Simulation summary

Compound & System & Method & Remark & Result \\
\hline
dissociative attachment process e + IF4 → F + IF3⁻ in the gas phase & - & r2SCAN-D4//ωB97X-D3(BJ) & not checked against measurements & thermochemical threshold at 0 K -0.52 eV \\
a-Si3N4 with 4.3 NH2/nm² and 4.3 NH/nm² & reaction [C5H7O2]* + HfCp(OMe)3 → OMe* + [C5H7O2]Hf(C5H5)(OMe)2 (HfCp(OMe)3 = (cyclopentadienyl)trimethoxohafnium) at a full inhibitor layer of acetylacetone (enol) (bound by Hacac + NH2* → C5H7O2* + NH3; 3.4 per nm²), less one molecule per cell,, A = 1.16 nm² per cell & ωB97M-V//r2SCAN+rVV10 & not checked against measurements; an unconfirmed saddle; its edge-sharing tetrahedra may be unusually reactive; one patch of a glass that a learned potential made; the slab has a lower form & apparent activation energy relative to the separated reactants 1.77 eV; reaction barrier from the adsorbed state 2.61 eV \\